DFT results

## HfSiO4 (space group I41/amd), Al on Si's site next to Si on Hf's site, charge -1
r²SCAN results
remark: such values missed their lab check, which had only other elements
Hf 4f initial-state CLS (binding-energy scale, perfect-crystal reference) of one atom at a distance of 2.6 Å from the defect centre: -0.30 eV
Hf 4f initial-state CLS (binding-energy scale, perfect-crystal reference) of one atom at a distance of 4.3 Å from the defect centre: -0.50 eV

## monoclinic HfO2, Sc_Hf-W_Hf, charge state +1
r²SCAN results
remark: such values missed their lab check, which had only other elements
Hf 4f initial-state CLS (binding-energy scale, perfect-crystal reference) of one atom at a distance of 3.3 Å from the defect centre: 0.36 eV
ΔE_B(Hf 4f) relative to the perfect crystal (initial state, mean of 2 atoms 4.4 Å from the defect centre): 0.08 eV